DFT results

PBE+D3(BJ) gives ordered InSe0.5S0.5 (P-6m2, hexagonal) a ΔEf of -0.52 eV atom⁻¹.